Computed values

1. NaMnMoF6 in P-31c: DFT-HSE06 calculated band gap 4.37 eV
2. Sr3Pd4Al7 in C2/m: DFT-r2SCAN calculated band gap 0.00 eV
3. monoclinic Na2Cu2(P2O7)F2 in C2/c, #15: DFT-HSE06 calculated band gap 4.47 eV
4. orthorhombic Rh2Ir in Immm, #71: DFT-r2SCAN calculated band gap 0.00 eV
5. trigonal Rb3CaSn2Cl9 in P-3m1, #164: DFT-HSE06 calculated band gap 3.08 eV
6. trigonal Ba3Fe2AlO9 in P-3m1, #164: DFT-HSE06 calculated band gap 0.00 eV
7. orthorhombic Rb5NbS4F2 in Amm2, #38: DFT-HSE06 calculated band gap 3.62 eV
8. tetragonal Fr5HF4 in I4/m, #87: DFT-HSE06 calculated band gap 3.87 eV
9. orthorhombic Ba3In2Si2 in Immm, #71: DFT-HSE06 calculated band gap 0.00 eV
10. triclinic C28H26Si2 in P-1, #2: r²SCAN+rVV10 calculated band gap 1.02 eV
11. monoclinic Ga2TeSeS in Cc, #9: DFT-HSE06 calculated band gap 1.95 eV
12. tetragonal Ba2Au3In4Sn in P-4m2, #115: DFT-r2SCAN calculated band gap 0.00 eV
13. monoclinic YAg2Te3 in C2/m, #12: DFT-HSE06 calculated band gap 0.00 eV
14. Ba3HfP3 in P21/c: DFT-HSE06 calculated band gap 0.15 eV
15. monoclinic NbPt8Ga2 in C2/m, #12: DFT-r2SCAN calculated band gap 0.00 eV
16. trigonal PbNpZrO6 in P-31c, #163: DFT-HSE06 calculated band gap 2.96 eV
17. tetragonal Ca2Ag4InSn3 in P-4m2, #115: DFT-r2SCAN calculated band gap 0.00 eV
18. MgMn2(PO4)2 in C2: DFT-HSE06 calculated band gap 4.18 eV
19. monoclinic Pb3GeBr6Cl2 in C2/m, #12: DFT-HSE06 calculated band gap 2.86 eV
20. rhombohedral TaCrZn in R-3m, #166: DFT-HSE06 calculated band gap 0.00 eV
21. monoclinic K3Tl2AgI6 in C2/m, #12: r²SCAN+rVV10 calculated band gap 3.43 eV
22. cubic Ra in Im-3m, #229: DFT-r2SCAN calculated band gap 0.00 eV
23. monoclinic K2CuVCl6 in C2, #5: DFT-HSE06 calculated band gap 1.97 eV
24. monoclinic CrTa2SeS5 in Cm, #8: DFT-HSE06 calculated band gap 0.00 eV
25. antiperovskite Fe3RhN: DFT-r2SCAN calculated band gap 0.00 eV
26. trigonal HoCrTeO6 in P-31c, #163: DFT-HSE06 (remark: 4f levels left out) calculated band gap 4.48 eV
27. monoclinic SrTcN3 in C2/c, #15: DFT-HSE06 calculated band gap 2.58 eV
28. monoclinic BaTiGeO5 in C2/c, #15: DFT-r2SCAN calculated band gap 3.10 eV
29. Ca2ZnPtO6 in P21/c: DFT-HSE06 calculated band gap 0.20 eV
30. Pa6NCl15 in Im-3m: DFT-HSE06 calculated band gap 0.98 eV
31. triclinic Ag5(BF4)2F4 in P-1, #2: DFT-HSE06 calculated band gap 2.20 eV
32. cubic Fr2NaCaF6 in Fm-3m, #225: DFT-HSE06 calculated band gap 0.00 eV